r2SCAN gives Mg8Sn4Bi [Pm-3m] a real relative permittivity (n² − k²) at 633 nm of 11 and an imaginary part of the dielectric constant at a wavelength of 633 nm of 22.

r2SCAN predicts that NiBiSb [Pmn21] has a real relative permittivity (n² − k²) at 633 nm of -5.9 and an imaginary part of the dielectric constant at a wavelength of 633 nm of 31.

r2SCAN gives Pd2Pt8Al [Immm] a real relative permittivity (n² − k²) at 633 nm of -19 and an imaginary part of the dielectric constant at a wavelength of 633 nm of 25.

r2SCAN gives ZrAu4Zn3 [R-3m] a real relative permittivity (n² − k²) at 633 nm of -7.4 and an imaginary part of the dielectric constant at a wavelength of 633 nm of 14.

r2SCAN gives Mg4Au2In5 [P2/m] a real relative permittivity (n² − k²) at 633 nm of -30 and an imaginary part of the dielectric constant at a wavelength of 633 nm of 17.

r2SCAN predicts that ZrTa2Tc3 [P4/mmm] has a real relative permittivity (n² − k²) at 633 nm of 24 and an imaginary part of the dielectric constant at a wavelength of 633 nm of 26.

r2SCAN gives Zr2Ni3Si5 [Ibam] a real relative permittivity (n² − k²) at 633 nm of 3.2 and an imaginary part of the dielectric constant at a wavelength of 633 nm of 22.

r2SCAN predicts that Y2Cu3Si [Pmm2] has a real relative permittivity (n² − k²) at 633 nm of -9.8 and an imaginary part of the dielectric constant at a wavelength of 633 nm of 13.

r2SCAN+rVV10 gives GeP [P-3m1] a real relative permittivity (n² − k²) at 633 nm of 16 and an imaginary part of the dielectric constant at a wavelength of 633 nm of 4.6.

r2SCAN+rVV10 predicts that PdTe (palladium monotelluride) [R-3m] has a real relative permittivity (n² − k²) at 633 nm of -17 and an imaginary part of the dielectric constant at a wavelength of 633 nm of 12.

r2SCAN predicts that SrAlGe3 [I4mm] has a real relative permittivity (n² − k²) at 633 nm of 9.1 and an imaginary part of the dielectric constant at a wavelength of 633 nm of 13.

r2SCAN predicts that ZrTaGe2Sb2 [P4mm] has a real relative permittivity (n² − k²) at 633 nm of 20 and an imaginary part of the dielectric constant at a wavelength of 633 nm of 19.

r2SCAN gives SrRh2Cu [R3m] a real relative permittivity (n² − k²) at 633 nm of 4.7 and an imaginary part of the dielectric constant at a wavelength of 633 nm of 22.

r2SCAN predicts that Ba2MgIn3 [Fmmm] has a real relative permittivity (n² − k²) at 633 nm of -4.4 and an imaginary part of the dielectric constant at a wavelength of 633 nm of 13.

r2SCAN gives Sr2NiGe3 [Pmm2] a real relative permittivity (n² − k²) at 633 nm of 1.0 and an imaginary part of the dielectric constant at a wavelength of 633 nm of 15.

r2SCAN gives Pt6Cu5Sn [Cmmm] a real relative permittivity (n² − k²) at 633 nm of -4.7 and an imaginary part of the dielectric constant at a wavelength of 633 nm of 19.

r2SCAN+rVV10 gives kagome metal CsTi3Bi5 a real relative permittivity (n² − k²) at 633 nm of 6.3 and an imaginary part of the dielectric constant at a wavelength of 633 nm of 8.4.

r2SCAN predicts that Ca6AgGa [I4/mmm] has a real relative permittivity (n² − k²) at 633 nm of -9.5 and an imaginary part of the dielectric constant at a wavelength of 633 nm of 5.0.

r2SCAN predicts that Ta3Zn3N [Fd-3m] has a real relative permittivity (n² − k²) at 633 nm of 3.9 and an imaginary part of the dielectric constant at a wavelength of 633 nm of 17.

r2SCAN gives TaVGe [P4/nmm] a real relative permittivity (n² − k²) at 633 nm of 5.1 and an imaginary part of the dielectric constant at a wavelength of 633 nm of 26.

r2SCAN gives Ta4GaSiC2 [P-6m2] a real relative permittivity (n² − k²) at 633 nm of -0.41 and an imaginary part of the dielectric constant at a wavelength of 633 nm of 22.

r2SCAN predicts that LiIr5Be6 [Immm] has a real relative permittivity (n² − k²) at 633 nm of -0.56 and an imaginary part of the dielectric constant at a wavelength of 633 nm of 16.

r2SCAN predicts that Sc6AgZn5 [Cmmm] has a real relative permittivity (n² − k²) at 633 nm of 0.88 and an imaginary part of the dielectric constant at a wavelength of 633 nm of 15.

r2SCAN predicts that NiCuAl2 [Fm-3m] has a real relative permittivity (n² − k²) at 633 nm of 8.3 and an imaginary part of the dielectric constant at a wavelength of 633 nm of 26.